Calculated properties

1. Ta$_{2}$Ag$_{3}$W$_{3}$ (No. 166): PET-OMat-S (machine-learned potential) (remark: doubtful: the cell and its end members may not have kept one structure) E$_{mix}$ (ref. Ta$_{5}$W$_{3}$ and Ag$_{5}$W$_{3}$, both Im$\bar{3}$m) 145.3 meV atom⁻¹